According to MACE-MPA-0 (machine-learned potential), Ca₂In₆Cd (No. 164) has a bulk modulus B of 37 GPa.